Calculations on thermal ALD of W on W(110) from WCl6, then CH3CH(CH3)OH (doses: 10 Pa for 2 s then 100 Pa for 10 s, with 5 s purges) with a mean-field microkinetic model on rev-vdW-DF2 (worse than guessing on published processes) (remark: this model missed its lab check; no growth of W; that may be false, as this functional puts deposition too far uphill) yield a net growth per cycle (GPC) of W at 300 °C of 0.00 atoms/nm² and a net growth per cycle (GPC) of W at 400 °C of 0.00 atoms/nm².